CaAgI3 [C2/m] / r2SCAN+rVV10 / density 4.71 g/cm³ / energy relative to the most stable decomposition products 24 meV/atom / atomisation energy per atom 3.14 eV atom⁻¹
OsNbO2(PO4)2 [P-1] / r²SCAN / density 4.86 g/cm³ / atomisation energy per atom 5.73 eV atom⁻¹